Simulation summary

1. InScMgCl₆ (P-31c): r2SCAN+rVV10 m* of holes parallel to the (001) plane 1.1 m0, hole effective mass along c 0.57 m0
2. Ba2Mn3(SeO3)6 (P21/c): r2SCAN+U hole effective mass along the b axis 14 m0
3. Cu2C4N2H4SI2 (P-1): r2SCAN+rVV10 hole mass mh at 3 degrees from [101] 1.6 m0, hole mass mh at 12 degrees from [1−1−1] 4.1 m0, mh* (17° from b*) 13 m0
4. SrCaTi2N4 (P4mm): r²SCAN m* of holes parallel to the (001) plane 0.42 m0, hole effective mass along c 2.5 m0